First-principles data

| formula | symmetry | case | theory | remark | result |
|---|---|---|---|---|---|
| Cd2TeSe | P-4m2 | P on Se's site | the study of a defect (r²SCAN+rVV10, against HSE06's band edges) | - | E_f(defect) at EF = (EV + EC)/2 for the most favorable chemical potentials 0.72 eV |
| SmZrF7 | P21 | - | G0W0 from r²SCAN | 4f levels left out | lowest direct Eg^QP (G0W0 from r2SCAN) 11.03 eV; difference between the direct and fundamental band gaps (G0W0 from r2SCAN) 0.04 eV |